DFT results

compound & space group & functional & C$_{abs}$/V of a small sphere in water (400–700 nm) [μm²/μm³] & C$_{abs}$/V of a small sphere in water (700–1350 nm) [μm²/μm³] \\
\hline
Pd$_{6}$PtGe$_{2}$ & No. 166 & r2SCAN meta-GGA & 18 & 4.5 \\
Ba$_{2}$Ge$_{3}$ & No. 63 & r2SCAN meta-GGA & 14 & 10 \\
LuIrSi & No. 62 & r2SCAN meta-GGA & 12 & 5.0 \\
BaAlV2O8 & P-3m1 & r2SCAN meta-GGA & 1.2 & 2.2 \\
SrZn$_{2}$Al$_{4}$ & No. 65 & r2SCAN meta-GGA & 9.0 & 2.9 \\
MgNi$_{2}$Ga$_{2}$ & No. 127 & r2SCAN meta-GGA & 17 & 5.3 \\
Y$_{2}$Pt$_{3}$CuAl$_{4}$ & No. 115 & r2SCAN meta-GGA & 30 & 4.5 \\
Y$_{4}$CPSe$_{2}$ & No. 10 & r2SCAN meta-GGA & 11 & 12 \\
Rh$_{5}$Pd & No. 65 & r2SCAN meta-GGA & 6.5 & 1.4 \\
Sc$_{2}$Pd$_{2}$Ga & No. 71 & r2SCAN meta-GGA & 19 & 6.7 \\
AgZnAl & P3m1 & r2SCAN meta-GGA & 7.5 & 2.1 \\
SrPd5In7 & Imm2 & r2SCAN meta-GGA & 20 & 4.2 \\
Ba$_{2}$Pd$_{4}$SbAs$_{3}$ & No. 115 & r2SCAN meta-GGA & 27 & 7.3 \\
LaMg$_{11}$Al & No. 12 & r2SCAN meta-GGA & 11 & 2.4 \\
Mg$_{2}$Ag$_{7}$ZnSb$_{2}$ & No. 65 & r2SCAN meta-GGA & 17 & 5.0 \\
Y$_{3}$In$_{4}$ & No. 148 & r2SCAN meta-GGA & 17 & 5.3 \\